Calculated properties

Q: What does the study of a defect (r2SCAN, against HSE06's band edges) give for interstitial P in Cu2Al2TeS3 in C2?
A: The defect's formation energy in mid-gap, under the growth that favours it is 2.66 eV and the interstitial's formation energy in mid-gap, from its element is 2.50 eV.

Task: estimate the G₀W₀@r2SCAN (with r2SCAN's spin-orbit coupling added) result for monoclinic LiMgInSe3 in Cm.
Answer: calculated least direct gap by G0W0 with spin-orbit coupling 3.20 eV and calculated excess of the least direct gap over the band gap by G0W0 with spin-orbit coupling 0.00 eV

Task: estimate the r²SCAN result for Ti3CrCo2 in Cmmm (no spin).
Answer: density 6.65 g/cm³, cohesive energy 4.67 eV/atom and states at Fermi level 0.608 per eV per atom

Q: What does PBEsol give for Ruddlesden-Popper Ba2ZrO4?
A: The mean surface energy of the equilibrium shape is 0.778 J/m², the share of the equilibrium shape on its main form of face is 39 %, the flatness of the equilibrium shape is 1.36, the elongation of the equilibrium shape is 1, the sphericity of the equilibrium shape is 0.88 and the formation energy of a 5 nm particle is -3.071 eV per atom.

Q: What does r2SCAN+rVV10 give for a neutral missing Hg atom (v_Hg) in orthorhombic LiHg2AlTe4 in Pmn21 (μ_Hg at the Hg-rich limit)?
A: The defect formation energy is 1.86 eV.

Task: estimate the the study of doping limits (r2SCAN, against HSE06's band edges) result for Sr3Si2As4 in C2/c.
Answer: n-type doping limit below the conduction-band bottom -0.589 eV and p-type doping limit above the valence-band top -0.20 eV

Task: estimate the r²SCAN result for the (100) surface of K2(H3PO4)(SeO4) in Pc.
Answer: surface energy 0.30 J/m²

Task: estimate the r2SCAN+D4 result for PtHfTe4 in Pmn21.
Answer: energy of formation -0.67 eV per atom

Task: estimate the r2SCAN+rVV10, without spin-orbit coupling, over all directions result for trigonal FeSn2(CN)6 in P-3.
Answer: mean electron mass 2.19 electron masses

Task: estimate the r²SCAN result for tetragonal TcGaSi in I4/mmm.
Answer: volume 14.9 Å³ per atom

Task: estimate the HSE06 result for monoclinic GdB2O4(OH) in P21/c.
Answer: calculated least direct gap 6.91 eV

Task: estimate the r²SCAN result for the (20-3) surface of Ba2Cu2Cd2S5 in C2/m.
Answer: surface energy 0.37 J/m²

Task: estimate the r²SCAN result for orthorhombic Mg2ZnSeS2 (100) in Cmc21.
Answer: surface energy 0.49 J/m²

Task: estimate the PBEsol result for ScRuSi in P-62m.
Answer: density 6.40 g/cm³, energy above competing phases -98 meV/atom and states at Fermi level 0.29 per eV per atom

Task: estimate the HSE06 result for MgIn2Te4 in R-3m.
Answer: calculated band gap 0.87 eV

Q: What does r²SCAN give for tetragonal LiTaPd6 in P4/mmm?
A: The net moment is 0.00 μB per atom.

Task: estimate the r2SCAN, against HSE06's band edges result for a Cu substitutional on Zn (Cu_Zn) in cubic ZnBe3Se4 in P-43m.
Answer: defect's acceptor level, above the valence-band top 1.43 eV and defect's deepest level, from the nearer band edge 1.43 eV

Q: What does HSE06 without dispersion (on r2SCAN+rVV10's structures) give for orthorhombic TiTe5 in Cmcm (scheme: MBD-FI, parts: layers)?
A: The exfoliation energy in HSE06 without a dispersion term is 0.0 meV/Å².

Task: estimate the r²SCAN result for scheelite-type YVO4 (112) in I41/a.
Answer: surface energy 1.03 J/m²

Q: What does r²SCAN give for orthorhombic Cs2Te2 in Pbam?
A: The volume is 45.9 Å³ per atom.

Q: What does r²SCAN give for orthorhombic Pr2Sn3Bi in Cmmm?
A: The volume is 29.9 Å³ per atom.

Task: estimate the r2SCAN+rVV10 result for a neutral Se vacancy in Ag2HgSnTe2Se2 in C2.
Answer: change of the net moment by a vacancy 0.00 μB

Q: What does PBEsol give for Heusler YPd2Sn?
A: The shear modulus is 23 GPa and the Young's modulus is 66 GPa.

Q: What does r²SCAN give for monoclinic YIrO5 in C2/c?
A: The volume is 13.9 Å³ per atom.

Task: estimate the r²SCAN result for cubic FeGe (201).
Answer: work function 4.47 eV

Q: What does r²SCAN give for tetragonal CoPt4 (001) in I4/mmm?
A: The surface energy is 1.83 J/m².

Task: estimate the r2SCAN+U result for triclinic NiAlW2O8 in P1.
Answer: largest atomic moment 1.66 μB, magnetisation 0.00 T and lead of parallel spins over the best other order -38 meV per magnetic atom

Task: estimate the r²SCAN result for orthorhombic Sc2Ni2Si in Immm.
Answer: bulk modulus 130 GPa

Task: estimate the r²SCAN result for monoclinic AuRuTe4 in P2/m.
Answer: energy of formation -0.19 eV per atom

Task: estimate the r2SCAN+rVV10 result for trigonal KBa2Pd in P-3m1.
Answer: net moment 0.00 μB per atom

Q: What does r2SCAN+rVV10 give for CuAu-ordered GaSb0.5As0.5?
A: The net moment is 0.00 μB per atom.

Q: What does r²SCAN give for tetragonal Ti2VMo2 in I4/mmm (remark: the magnetic order is undecided)?
A: The largest atomic moment is 0.42 μB, the magnetisation is 0.00 T, the size of the spin polarisation at Fermi level is 0.00 % and the lead of parallel spins over the best other order is 0.0 meV per magnetic atom.